Computed values

rev-vdW-DF2 gives F-precovered Ir(111) (13.6 F per nm²) with adsorbed CO$_2$ (slab area 1.03 × 10⁻¹⁴ cm² per cell) a Bader charge on the adsorbate (net) of 0.13 e, a work function change upon adsorption, ΔΦ of -0.51 eV and a highest-frequency harmonic mode of the adsorbate of 2344 cm⁻¹.

r2SCAN+rVV10 predicts that Ti(OMe)4 adsorbed on Si(100)-(2×1), with one Cl on each dimer atom (non-dissociative adsorption, θ = 0.85 nm⁻²) (remark: at best metastable, as a reacted form is lower in r2SCAN+rVV10) has a Bader charge on the adsorbate (net, positive for electron loss) of 0.00 e and an adsorption-induced vacuum level shift of -0.38 eV.

r2SCAN+rVV10 gives Zr(NEtMe)4 adsorbed on bare α-Al2O3(0001) (coverage 0.73 per nm², intact) a Bader charge on the adsorbate (net, positive for electron loss) of -0.14 e and an adsorption-induced vacuum level shift of -0.73 eV.

rev-vdW-DF2 predicts that HCO on CO-precovered Ru(0001) (9.8 CO/nm²) (slab area 1.02 × 10⁻¹⁴ cm² per cell) has a Bader charge on the adsorbate (net) of -0.41 e, a work function change upon adsorption, ΔΦ of -0.05 eV and a highest-frequency harmonic mode of the adsorbate of 2885 cm⁻¹.